DFT results

WMoO6 (Amm2) (ε_biax = -2% in the (001) plane) was studied in PBEsol, where its longest distance from Mo to its first shell of neighbours equals 1.861 Å and its strain normal to the (001) plane equals 2.135 %.
MoCr2Si6 (C222) (ε_biax = +1% in the (001) plane) was studied in PBE, where its longest distance from Mo to its first shell of neighbours equals 2.622 Å and its strain normal to the (001) plane equals -0.525 %.
Within PBE, TaWMo (Fmm2) (+1.5% [100] uniaxial strain) is found to have a longest distance from Mo to its first shell of neighbours of 2.806 Å and a mean transverse strain of -0.423 %.
Within PBE+D3(BJ), WMoO4 (Cm) (external pressure of 4 GPa) is found to have a longest distance from Mo to its first shell of neighbours of 2.052 Å and a change in volume of -5.226 %.
VMoGeSi3 (Amm2) (external pressure of 3 GPa) was studied in r2SCAN, where its longest distance from Mo to its first shell of neighbours equals 2.690 Å and its change in volume equals -1.519 %.
V2WMoS8 (Pmm2) was studied in PBE+D3(BJ), where its longest distance from Mo to its first shell of neighbours equals 2.387 Å.
Within r2SCAN, NbMo (Cmm2) (-0.5% biaxial strain in the (001) plane) is found to have a longest distance from Mo to its first shell of neighbours of 3.224 Å and a strain normal to the (001) plane of 0.534 %.
W4Mo (C2/m) (ε_biax = +1.6% in the (100) plane) was studied in PBEsol, where its longest distance from Mo to its first shell of neighbours equals 2.780 Å and its strain normal to the (100) plane equals -1.279 %.